Simulation summary

Crystal & Space group & Method & Remark & Mixing enthalpy with respect to I4/mcm SrTiO₃ and I4/mcm BaTiO₃ [meV/atom] \\
\hline
BaSrTi2O6 & Fm-3m & DFT (PBE) & doubtful: the cell and its end members may not have kept one structure & 6.561 \\